When AgGa6Sn (space group P-1) is calculated with r²SCAN, the electrons per atom (filled shells, Ag 4d) is 9.7, the band centre from the Fermi level (filled shells, Ag 4d) is -5.31 eV, the electrons per atom (filled shells, Ga 4s) is 1.2, the band centre from the Fermi level (filled shells, Ga 4s) is -5.69 eV, the electrons per atom (filled shells, Ga 4p) is 1.9 and the band centre from the Fermi level (filled shells, Ga 4p) is -3.94 eV.

When ordered K0.5Na1.5ZnGe (space group Pm) is calculated with r²SCAN, the electrons per atom (filled shells, Ge 4p) is 4.0 and the band centre from the Fermi level (filled shells, Ge 4p) is -1.62 eV.

We ran r²SCAN on tungsten trioxide (WO3) (space group Pbcm) and found that its electrons per atom (filled shells, W 5d) is 3.0, its band centre from the valence band top (filled shells, W 5d) is -4.56 eV, its electrons per atom (filled shells, O 2p) is 4.8 and its band centre from the valence band top (filled shells, O 2p) is -2.90 eV.

When intermetallic TiMo (space group Pmmn) is calculated with r²SCAN, the electrons per atom (filled shells, Ti 3d) is 2.9, the band centre from the Fermi level (filled shells, Ti 3d) is -1.32 eV, the electrons per atom (filled shells, Mo 4d) is 5.3 and the band centre from the Fermi level (filled shells, Mo 4d) is -2.13 eV.

When HfZr2Pd4As4 (space group Pm) is calculated with r²SCAN, the electrons per atom (filled shells, Hf 5d) is 3.0, the band centre from the Fermi level (filled shells, Hf 5d) is -3.16 eV, the electrons per atom (filled shells, Zr 4d) is 3.0, the band centre from the Fermi level (filled shells, Zr 4d) is -2.96 eV, the electrons per atom (filled shells, Pd 4d) is 9.2 and the band centre from the Fermi level (filled shells, Pd 4d) is -3.70 eV.

When Ti4C2S (space group Cmcm) is calculated with r²SCAN, the electrons per atom (filled shells, Ti 3d) is 2.9, the band centre from the Fermi level (filled shells, Ti 3d) is -2.73 eV, the electrons per atom (filled shells, C 2p) is 3.4, the band centre from the Fermi level (filled shells, C 2p) is -3.66 eV, the electrons per atom (filled shells, S 3p) is 4.6 and the band centre from the Fermi level (filled shells, S 3p) is -6.20 eV.

When the copper scandium tin telluride CuScSnTe3 (space group Cmcm) is calculated with r²SCAN+rVV10, the electrons per atom (filled shells, Cu 3d) is 9.8, the band centre from the valence band top (filled shells, Cu 3d) is -2.69 eV, the electrons per atom (filled shells, Sc 3d) is 1.8, the band centre from the valence band top (filled shells, Sc 3d) is -2.56 eV, the electrons per atom (filled shells, Sn 5s) is 1.9 and the band centre from the valence band top (filled shells, Sn 5s) is -6.54 eV.

When the strontium copper fluoride SrCu2F11 (space group I4/mcm) is calculated with r²SCAN, the electrons per atom (filled shells, Cu 3d) is 8.6, the band centre from the valence band top (filled shells, Cu 3d) is -3.26 eV, the electrons per atom (filled shells, F 2p) is 5.5 and the band centre from the valence band top (filled shells, F 2p) is -1.62 eV.

When intermetallic Pt7InSn2Bi2 (space group I4/mmm) is calculated with r²SCAN, the electrons per atom (filled shells, Bi 6p) is 3.0 and the band centre from the Fermi level (filled shells, Bi 6p) is -3.51 eV.

We ran r²SCAN on the zinc titanium tin oxide Zn2Ti2SnO7 (space group Cmcm) and found that its electrons per atom (filled shells, Sn 5p) is 1.0, its band centre from the valence band top (filled shells, Sn 5p) is -3.73 eV, its electrons per atom (filled shells, O 2p) is 5.0 and its band centre from the valence band top (filled shells, O 2p) is -3.46 eV.

When Bi2SiO5 (space group Pnma) is calculated with r²SCAN, the electrons per atom (filled shells, Bi 6s) is 1.8, the band centre from the valence band top (filled shells, Bi 6s) is -8.36 eV, the electrons per atom (filled shells, Bi 6p) is 1.3, the band centre from the valence band top (filled shells, Bi 6p) is -4.05 eV, the electrons per atom (filled shells, Si 3p) is 0.9 and the band centre from the valence band top (filled shells, Si 3p) is -5.00 eV.

When the cesium uranium ruthenium oxide Cs2U3RuO12 (space group R-3m) is calculated with r²SCAN, the electrons per atom (filled shells, Ru 4d) is 5.7, the band centre from the valence band top (filled shells, Ru 4d) is -3.70 eV, the electrons per atom (filled shells, O 2p) is 4.6 and the band centre from the valence band top (filled shells, O 2p) is -3.60 eV.

We ran r²SCAN+rVV10 on MnZrS4 (space group P2/m) and found that its electrons per atom (filled shells, Mn 3d) is 5.2, its band centre from the valence band top (filled shells, Mn 3d) is -3.58 eV, its electrons per atom (filled shells, Zr 4d) is 2.6, its electrons per atom (filled shells, S 3p) is 4.6 and its band centre from the valence band top (filled shells, S 3p) is -2.82 eV.

We ran r²SCAN+U+rVV10 on Cs2MnBr4Cl2 (space group I4/mmm) and found that its electrons per atom (filled shells, Cl 3p) is 5.5 and its band centre from the valence band top (filled shells, Cl 3p) is -2.19 eV.

We ran r²SCAN+rVV10 on C4H16N2O8S2Zn (space group C2/m) and found that its electrons per atom (filled shells, N 2p) is 3.5, its band centre from the valence band top (filled shells, N 2p) is -6.52 eV, its electrons per atom (filled shells, H 1s) is 0.6, its band centre from the valence band top (filled shells, H 1s) is -5.06 eV, its electrons per atom (filled shells, Zn 3d) is 9.9 and its band centre from the valence band top (filled shells, Zn 3d) is -3.95 eV.

We ran r²SCAN on intermetallic SrAg8Zn4 (space group I4/mmm) and found that its electrons per atom (filled shells, Ag 4d) is 9.9, its band centre from the Fermi level (filled shells, Ag 4d) is -5.04 eV, its electrons per atom (filled shells, Zn 3d) is 10 and its band centre from the Fermi level (filled shells, Zn 3d) is -7.68 eV.

When intermetallic FePt2Cu2 (space group C2/m) is calculated with r²SCAN, the electrons per atom (filled shells, Fe 3d) is 6.5, the band centre from the Fermi level (filled shells, Fe 3d) is -3.78 eV, the electrons per atom (filled shells, Pt 5d) is 9.1, the band centre from the Fermi level (filled shells, Pt 5d) is -3.55 eV, the electrons per atom (filled shells, Cu 3d) is 9.7 and the band centre from the Fermi level (filled shells, Cu 3d) is -2.76 eV.

When Y8As3PSe4 (space group R-3m) is calculated with r²SCAN, the electrons per atom (filled shells, Y 4d) is 2.0, the electrons per atom (filled shells, As 4s) is 1.5, the band centre from the Fermi level (filled shells, As 4s) is -11.50 eV, the electrons per atom (filled shells, As 4p) is 3.9, the band centre from the Fermi level (filled shells, As 4p) is -3.35 eV and the electrons per atom (filled shells, P 3p) is 4.0.

We ran r²SCAN on PdAuSe4 (space group P2/m) and found that its electrons per atom (filled shells, Pd 4d) is 8.8, its band centre from the Fermi level (filled shells, Pd 4d) is -3.83 eV, its electrons per atom (filled shells, Au 5d) is 9.3, its band centre from the Fermi level (filled shells, Au 5d) is -4.97 eV, its electrons per atom (filled shells, Se 4p) is 4.3 and its band centre from the Fermi level (filled shells, Se 4p) is -3.77 eV.

When C15H14O5 (space group P-1) is calculated with r²SCAN+rVV10, the electrons per atom (filled shells, C 2p) is 2.7, the band centre from the valence band top (filled shells, C 2p) is -5.43 eV, the electrons per atom (filled shells, H 1s) is 0.6, the band centre from the valence band top (filled shells, H 1s) is -6.01 eV, the electrons per atom (filled shells, O 2p) is 4.3 and the band centre from the valence band top (filled shells, O 2p) is -4.89 eV.

We ran r²SCAN on Na3VO3S (space group R3c) and found that its electrons per atom (filled shells, V 3d) is 3.1, its band centre from the valence band top (filled shells, V 3d) is -3.09 eV, its electrons per atom (filled shells, O 2p) is 4.9, its band centre from the valence band top (filled shells, O 2p) is -2.32 eV, its electrons per atom (filled shells, S 3p) is 5.0 and its band centre from the valence band top (filled shells, S 3p) is -0.66 eV.

When SrYb(OH)2Br2 (space group P3m1) is calculated with r²SCAN, the electrons per atom (filled shells, Yb 5d) is 0.9, the band centre from the valence band top (filled shells, Yb 5d) is -6.34 eV, the electrons per atom (filled shells, Yb 4f) is 13.9, the band centre from the valence band top (filled shells, Yb 4f) is -0.08 eV, the electrons per atom (filled shells, O 2p) is 5.1 and the band centre from the valence band top (filled shells, O 2p) is -6.83 eV.

We ran r²SCAN+rVV10 on C23H22BrN3O3 (space group P1) and found that its electrons per atom (filled shells, C 2p) is 2.8, its band centre from the valence band top (filled shells, C 2p) is -4.90 eV, its electrons per atom (filled shells, H 1s) is 0.7, its band centre from the valence band top (filled shells, H 1s) is -5.70 eV, its electrons per atom (filled shells, O 2p) is 4.5 and its band centre from the valence band top (filled shells, O 2p) is -3.96 eV.

When the sodium scandium titanium sulfide Na3Sc3TiS8 (space group R-3m) is calculated with r²SCAN, the electrons per atom (filled shells, Sc 3d) is 1.6, the electrons per atom (filled shells, Ti 3d) is 2.5, the electrons per atom (filled shells, S 3p) is 4.9 and the band centre from the valence band top (filled shells, S 3p) is -2.16 eV.